Calculated properties

Crystal  Space group  Functional  Mean density of states in a window of roughly ±0.2 eV centred on E_F [states/eV per atom]
Ni4ScSr2YZn2  C222, no. 21  r²SCAN+rVV10  0.632